Calculated properties

- adsorbate-free Ru (0001) facet, surface Ru atom (bonded to 9 Ru, and to Cl of the adsorbate; level with the adsorbate-free surface's top heavy atom; one of 3 alike) beside intact adsorbed SiCl4, adsorption density 0.99 nm⁻²: PBEsol ΔSCF on r2SCAN+rVV10 geometries (remark: its lab check passed, but had no case like this; at best metastable, as a reacted form is lower) binding energy of the Ru 3d5/2 photoemission line (zero at the Fermi level, calibrated using one measured line) 279.71 eV, Ru 3d5/2 binding energy shift relative to the substrate peak -0.28 eV